Simulation summary

1. HfTiZrS3Se3 (R3): DFT-LDA (remark: doubtful: it includes the strain energy of another functional's geometry) formation energy referenced to the R3 phases of Hf₂ZrS₃Se₃ and Ti₂ZrS₃Se₃ 8.011 meV/atom